Computed values

wurtzite ZnS (11-20), 5.7 Å film by GGA-PBEsol → ionization energy 6.2 eV; vs lab value: ZnS (phase not stated): ionisation energy = 7.5 eV (photothreshold)
Hf1 O6 Sn1 Sr2 (100) in I4/m, #87, 5.7 Å film by GGA-PBE → ionization energy 5.4 eV
rock-salt SnTe (001), 15.7 Å film by GGA-PBEsol → ionization energy 4.1 eV
cubic SrCl2 (110), 7.3 Å film by r²SCAN → ionization energy 6.3 eV
antifluorite Li2O (111), 7.9 Å film by r²SCAN → ionization energy 4.1 eV
MoSeS in P-3m1, sheet, 1 layer by HSE06@PBE (remark: doubtful) → ionization energy 5.4 eV
ordered YGa0.5In0.5N2 (11-20) in R-3m, #166, 5.0 Å film by GGA-PBEsol → ionization energy 3.5 eV
zinc-blende ZnO (110), 8.0 Å film by r²SCAN → ionization energy 6.1 eV; vs lab value: ZnO (P63mc): ionisation energy = 7.82 eV (photothreshold)
SnSSe in P2/m, sheet, 5 layers by PBE+D3(BJ) → ionization energy 6.1 eV
β-Si3N4 in P63/m, (0001) surface, 4.4 Å film by GGA-PBE → ionization energy 5.8 eV
Al2 In1 O6 Sc1 (001) in P2_1/c, #14, 10.3 Å film by r²SCAN → ionization energy 7.0 eV
Al1 As3 Ga1 In1, (11-20)-oriented film, about 8 Å thick (on the ordered crystal's own axes) by LDA → ionization energy 5.3 eV